r²SCAN gives the (001) surface of Ca2Pd2Ga (Immm) an electron work function of 2.18 eV.
r2SCANh predicts that calcite-type InBO3 has a computed energy gap of 4.57 eV. Measurements on it find a band gap of 5.3 eV (calcite type, powder).
r²SCAN gives Al10Mg3Gd12Si6O48 (R-3) a ΔHf of -3.42 eV per atom.
r²SCAN predicts that Ni3Y4Ge (Pmm2) has a net magnetic moment μ of 0.00 Bohr magnetons per atom.